Computed values

barium zinc antimonide BaZn2Sb2, slab cut parallel to the (100) plane, slab thickness of about 13 Å, indexed in the ordered cell, Zn atoms nearest the surface replaced with Cu by r2SCAN (remark: doubtful) => electronic DOS in a window of about ±0.2 eV centered on the Fermi energy 0.272 states/eV per atom
GeS2 in Fdd2 by HISS => computed maximum gap around the Fermi energy 4.112 eV, computed HOMO-LUMO energy gap ΔEHL 4.112 eV [experiment: GeS2 (phase not stated): band gap = 3.4 eV]